DFT results

formula & case & functional & remark & NQCC C_Q for ¹⁷O [MHz] & asymmetry parameter of the nuclear quadrupole interaction \\
\hline
a-InGaZnO$_{4}$ & O atom (of a hydroxyl; neighbours In at 2.23 Å (which has 5 O), In at 2.31 Å (6 O), In at 2.34 Å (3 O); H at 0.977 Å; 0.98 Å from the defect) at interstitial H (charge -1; as a hydroxyl; nearest metals In at 2.5 Å, In at 2.5 Å, In at 2.6 Å, Zn at 2.9 Å and Ga at 3.1 Å) & HSE06 on r2SCAN geometries & such values missed their lab check; a learned potential made the glass; metals trap two of the electrons, and in HSE06 such forms are almost never as stable as charge +1; includes a lasting rearrangement of the glass & -4.87 & 0.37 \\